A neutral Cu vacancy (next to 3 Al and 6 Y) in YCuAl in P-62m (27-atom cell, from the pure elements) was studied in HSE06 (remark: doubtful: it includes the strain energy of another functional's geometry), where its formation energy E_f equals 1.01 eV.
Within r²SCAN, Be2 Mg1 Te3(010) in Cc (film thickness 12.6 Å) is found to have a surface energy γ of 0.40 J/m².
Within r²SCAN, a free-standing 2D crystal of ordered Sn0.5Ge0.5Bi2Te4 in P2/m (2-layer-thick film) is found to have a reciprocal of the direction-averaged inverse hole effective mass of 0.970 mₑ.
Within HSE06, a neutral H interstitial in BaZnIn6 in P4/mmm (32-atom cell) is found to have a density of electronic states g(E) within roughly 0.4 eV on either side of the Fermi level of 0.254 states/eV per atom.
Within LDA, the point defect C_{N} (site 2 of 6) in ordered Zr0.5Ti0.5N in P3m1 (5.56% C doping) is found to have a density of electronic states g(E) within roughly 0.4 eV on either side of the Fermi level of 0.357 states/eV per atom.
Within PBEsol, the point defect Cd_{Ca} in ordered Sr0.5Ca0.5Si2 in P-3m1 (1/4 substitution) is found to have a density of electronic states g(E) within roughly 0.4 eV on either side of the Fermi level of 0.246 states/eV per atom.
Within PBEsol+SOC, Co3 Ir1 Ni2(11-20) in P3m1 (film thickness 3.8 Å) is found to have a surface energy γ of 2.79 J/m².
The point defect Fe_{Ge} (site 1 of 2) in Ge2 Nb1 O8 Y1 in I-4m2 (1/6 substitution) was studied in PBEsol+SOC, where its calculated gap between the highest occupied and lowest unoccupied levels equals 0.000 eV.
Within r2SCAN+SOC, Ga1 In1 N3 Y1(001) in P2_1 (film thickness 10.6 Å) (remark: doubtful: it includes the strain energy of another functional's geometry) is found to have a surface energy γ of 1.53 J/m².
Within HSE12s, the (001) surface of NiCu3 in Pmmn (17.2 Å film) is found to have a calculated E_gap of 0.00 eV. As measured, bulk Cu0.75Ni0.25 (alloy, Fm-3m) has a band gap of 0 eV (metallic, no gap).
Within SCAN, the point defect Au_{Pt} in Ba1 N1 Pt1 in P4_2/mmc (1/8 substitution) (remark: doubtful: it includes the strain energy of another functional's geometry) is found to have a substitution energy E_sub of 1.24 eV.
Ag1 Au1 Hf1 in P4/nmm was studied in r²SCAN, where its a-axis length equals 3.453 angstrom and its c-axis length equals 9.401 angstrom.
Within LDA, the (010) surface of Sc3In2Te6 in C2/m (12.3 Å film) (remark: doubtful: it includes the strain energy of another functional's geometry) is found to have a surface energy γ of 0.76 J/m².
The neutral point defect V_{Sc} in Ni3 Sc2 Si1 in P6_3/mmc (pure-element reservoirs, 36-atom supercell) was studied in HSE06 (remark: doubtful: it includes the strain energy of another functional's geometry), where its formation energy E_f equals 1.89 eV.
The neutral point defect Bi_{i} in Bi2 Cs1 Mg4 Sb1 in P4/mmm (32-site supercell) was studied in PBEsol (remark: doubtful), where its total magnetic moment per cell equals 0.157 Bohr magnetons and its highest spin moment of any atom equals 0.010 Bohr magnetons.
Within optPBE-vdW, Cl3 Cu3 H6 O6 Y1 in P-3m1 (remark: not the ground state) is found to have a calculated widest DOS gap near the Fermi level EF of 2.241 eV and a calculated gap between the highest occupied and lowest unoccupied levels of 0.235 eV.